Computed values

DFT-PBEsol gives AlMg$_2$Pd$_4$Y [No. 166] an elastic constant C33 of 147.1 GPa, an elastic constant C44 of 24.70 GPa, a Poisson's ratio (Hill average) of 0.362, a longitudinal speed of sound in a polycrystal of 4.580 km/s, a transverse speed of sound in a polycrystal of 2.129 km/s and an elastic Debye temperature of 280.0 K.

DFT-PBEsol gives Y3PtAl3Si2 [P-62m] an elastic constant C33 of 206.1 GPa, an elastic constant C44 of 100.7 GPa, a Poisson's ratio (Hill average) of 0.228, a longitudinal speed of sound in a polycrystal of 5.875 km/s, a transverse speed of sound in a polycrystal of 3.486 km/s and an elastic Debye temperature of 431.4 K.